Computed values

## rhombohedral CdHgSeTe (R3m, no. 160), +1% strain along [0001], no Poisson relaxation
PET-OMAD-S (machine-learned potential) results
strain energy: 0.709 meV atom⁻¹
uniaxial stress (tension positive): 0.716 GPa

## zinc blende GaAs (F-43m, no. 216), shear strain of +3% between the [110] and [001] directions
GFN1-xTB (tight binding) results
strain energy: 2.302 meV atom⁻¹
shear stress τ: 1.063 GPa

## Ge7C (P3m1), -1.6% biaxial strain in the (0001) plane
r2SCAN results
strain energy: 6.844 meV atom⁻¹
mean biaxial stress (tension positive): -3.383 GPa

## rhombohedral Au5Ag2 (R-3m, no. 166), +0.75% (0001) biaxial strain
EAM (force field) results
strain energy: 1.151 meV atom⁻¹
mean biaxial stress (tension positive): 1.437 GPa